Computed values

[DFT-r2SCAN] Fe2RhGe (F-43m): formation energy = -0.22 eV/atom
[r2SCAN+rVV10] Li4Ag4Sn (I4/mmm): formation energy = -0.20 eV/atom
[DFT-r2SCAN] hexagonal PbTaS2 (P-6m2): formation energy = -0.94 eV/atom
[r2SCAN+rVV10] zinc blende MgSe (F-43m): formation energy = -1.45 eV/atom [experimental value: MgSe (phase not stated): formation enthalpy -272.9 kJ/mol]
[HSE06+D3] rhombohedral InSb3S6 (R3m): formation energy = -0.34 eV/atom
[optB86b-vdW] trigonal Li2TaN2F (P-3m1): formation energy = -1.81 eV/atom
[r2SCANh] tetragonal BeCdGe2P4 (I-4): formation energy = -0.22 eV/atom
[r2SCAN+U] triclinic SrCaCr(PO4)2 (P-1): formation energy = -2.92 eV/atom
[DFT-r2SCAN] orthorhombic SrSi6N8 (Imm2): formation energy = -1.29 eV/atom
[DFT-HSE06] Na3ScBr6 (P21/c): formation energy = -1.79 eV/atom
[DFT-r2SCAN] orthorhombic Ta2C (Pbcn): formation energy = -0.65 eV/atom [experimental value: Ta2C (P-3m1): formation enthalpy -197.5 kJ/mol (298 K)]
[r2SCAN+rVV10] trigonal Mg2In2Te5 (P-3m1): formation energy = -0.68 eV/atom
[DFT-r2SCAN] orthorhombic CaSiO3 (Pbca): formation energy = -3.23 eV/atom [experimental value: CaSiO3 (wollastonite, P-1): formation enthalpy -1630 kJ/mol, or -3.379 eV/atom (298 K, derived from reaction equilibria, phase equilibrium experiments)]
[DFT-r2SCAN] cubic Zr6In2N (Fm-3m): formation energy = -0.64 eV/atom
[DFT-r2SCAN] NiZr2N2 (I4/mmm): formation energy = -1.56 eV/atom
[DFT-r2SCAN] tetragonal CaCu4P3 (P4/mmm): formation energy = -0.48 eV/atom
[DFT-r2SCAN] Nb2GaC MAX phase (P6_3/mmc): formation energy = -0.60 eV/atom
[DFT-r2SCAN] double perovskite Gd2ZnTiO6: formation energy = -3.25 eV/atom
[DFT-r2SCAN] Y2CH (R-3m): formation energy = -0.55 eV/atom
[DFT-r2SCAN] cubic OsAs12O20 (I23): formation energy = -0.99 eV/atom
[DFT-r2SCAN] orthorhombic Mn3Pd3Au2 (Cmmm): formation energy = -0.44 eV/atom
[r2SCAN+D4] rhombohedral Y2Cu2Se (R-3m): formation energy = -0.94 eV/atom
[DFT-r2SCAN] Ba2InGaO5 (Imma): formation energy = -2.47 eV/atom
[DFT-r2SCAN] orthorhombic CuAlSeS (I2_12_12_1): formation energy = -0.85 eV/atom